Computed values

SrLaYAg in P4mm, on the lattice of CaLaYAg by r²SCAN → ρ0λ along c 29.11 10⁻¹⁶ Ω m²
ZrNi4Ag in F-43m, +2.4% biaxial strain in the (001) plane, other dimensions held by r²SCAN → ρ0λ along c 12.53 10⁻¹⁶ Ω m², strain energy 18.77 meV/atom, mean biaxial stress (tension positive) 9.050 GPa
Ti5Ru in P4/mmm by r²SCAN → ρ0λ along c 17.55 10⁻¹⁶ Ω m²
TiTaNbRu3 in P3m1 by r²SCAN → ρ0λ along c 7.645 10⁻¹⁶ Ω m²
YGa3Al2 in P-3m1 by r²SCAN → ρ0λ along c 31.69 10⁻¹⁶ Ω m²
SrPdZnGa2 in I-4m2 by GGA-PBEsol → ρ0λ along c 12.58 10⁻¹⁶ Ω m²
Co2AgAl3 in P4/mmm by vdW-DF2 → ρ0λ along c 10.75 10⁻¹⁶ Ω m²
CaRu2GeAs in I4mm, on the lattice of SrRu2GeAs by r²SCAN → ρ0λ along c 13.52 10⁻¹⁶ Ω m²